DFT results

Formula; Symmetry; System; Functional; Bond length P-N (at the defect) [Å]
alpha-quartz GeO2; P3121; N on O's site next to P on Ge's site, charge 0, C1 symmetry; RPBE at r2SCAN's lattice; 1.559